Calculated properties

Calculations on an inhibitor layer of bis(dimethylamino)dimethylsilane (bound by SiMe2(NMe2)2 + H* → SiC4H12N* + C2H7N) on amorphous SiO₂ surface bearing 4.1 OH groups per nm² (grafting density 0.7 molecules/nm², 1.45 nm² simulation cell) with r2SCAN+rVV10 (remark: one patch of a glass that a learned potential made; the slab has a lower form) yield a mean silicon-oxygen bond length to the surface of 1.64 Å, an average Bader partial charge of the largest surface-bound fragment of a molecule of 0.96 e and an inhibitor-induced change in the dipole moment of the cell, relative to the uninhibited surface, positive if its positive end points away from the surface of 0.32 e Å.